Calculated properties

compound; symmetry; case; theory; remark; result
Sr5AgZn4 (101); P4/mmm, tetragonal; film thickness 7.5 Å; HISS; -; DOS within ~0.2 eV of EF 0.678 states/eV per atom
MnPd4 (001); I4/m, tetragonal; film thickness 3.9 Å; HLE17; not the ground state; net magnetic moment μ 1.0 μB/atom
GaAl3As4; P3m1, trigonal; neutral gallium-on-arsenic antisite defect (Ga_As) (site 7 of 8), simulation box of 64 atoms; r²SCAN; -; "average outward relaxation of the first-neighbor shell around the defect 0.058 Å; largest displacement of a host atom 0.100 Å"
Nb12MoAl3; Pmmm, orthorhombic; mercury substituting for aluminum (Hg_Al) (site 1 of 2), 1/6 substitution; GGA-PBEsol; -; energy of substitution 0.8 eV